DFT results

HSE06 on r2SCAN geometries predicts that an O atom (bonded to 1 In and 3 Zn; 3.28 Å from the defect) at an O vacancy holding one H (charge -1; as H on metal; the missing O was bonded to 3 In; nearest metals In at 1.6 Å, In at 1.9 Å, In at 2.1 Å, Zn at 3.0 Å and Zn at 3.3 Å) in low-density amorphous InGaZnO₄ (4.75 g/cm³) (remark: such values missed their lab check; a learned potential made the glass; it may ionize in a larger cell; metals trap two of the electrons, and in HSE06 such forms are almost never as stable as charge +1) has a ¹⁷O quadrupole coupling constant (C_Q) of 2.53 MHz.